Computed values

Task: estimate the vdW-DF2 result for Sc2Pt9Ni (P4/mmm).
Answer: density of states within about 0.4 eV of the Fermi level 0.964 states/eV per atom

Q: What does HSE06 give for In4Al7GeP12 (P1) (intermediate pair configuration) (remark: doubtful: the reference from which the result counts may be unsound)?
A: The interaction energy of the pair (negative for attraction) is -0.323 eV.

Task: estimate the r2SCAN result for a neutral vacant N site (VN) (next to 4 Al) in GaAl2N3 (I-4m2) (54-atom supercell).
Answer: mean outward shift of the defect site's first shell of neighbours -0.007 Å and largest shift of a host atom 0.044 Å

Q: What does PBEsol give for Zr2V2MoIr (Cmcm)?
A: The energy of formation is -0.42 eV per atom.

Task: estimate the r2SCAN result for a neutral Sn self-interstitial (Sn_i) in Rh2ZnSn4 (R-3m) (28-atom supercell).
Answer: largest shift of a host atom 2.681 Å

Q: What does HSEsol give for a (11-20)-oriented surface of NiAg2Cu4 (R3m) (slab thickness = 6.6 Å)?
A: The net moment is 0.13 μB per atom.

Task: estimate the GW (G₀W₀@PBE) result for a neutral Se-on-Si antisite (SeSi) in Na2BaSiSe4 (I-42m) (32-atom supercell).
Answer: calculated widest gap near the Fermi level 2.129 eV and calculated gap between filled and empty levels 2.129 eV

Q: What does r2SCAN give for Y4N2SSe2 (C2/m) (remark: doubtful)?
A: The mean electron mass is 0.84 electron masses.

Task: estimate the HSE06 result for a Ba dopant on a K site (BaK) in K2NaRhH6 (P-3m1) (sublattice concentration 1/12) (remark: doubtful).
Answer: net spin moment of the cell 0.500 μB and largest spin moment on one atom 0.041 μB

Task: estimate the PBEsol result for IrRhAu4Zn10 (Cmmm).
Answer: mean distance from Rh to its 12 nearest neighbours 2.698 Å

Task: estimate the MACE-MPA-0 (machine-learned potential) result for a (010)-oriented surface of DyWB4 (Pbam) (slab thickness = 11.6 Å).
Answer: surface energy 2.33 J/m²

Task: estimate the r2SCAN result for Cd6S5Te (C2).
Answer: shortest distance between two atoms 2.542 Å

Q: What does r2SCAN give for Sc2In3 (P4/m)?
A: The density of states within about 0.2 eV of the Fermi level is 0.646 states/eV per atom.

Q: What does HSE06 give for ordered InAs0.8Sb0.2 (I-4)?
A: The calculated band gap is 0.30 eV.

Q: What does HISS+SOC give for a (100)-oriented surface of La4RuIr (Cmmm) (slab thickness = 4.7 Å) (remark: doubtful: it includes the strain energy of another functional's geometry)?
A: The surface energy is 0.80 J/m².

Task: estimate the r2SCAN+SOC result for a Bi dopant on a Sn site (BiSn) (site 1 of 2) in Pd12CuSn3 (P4/mmm) (sublattice concentration 1/6).
Answer: density of states within about 0.4 eV of the Fermi level 0.636 states/eV per atom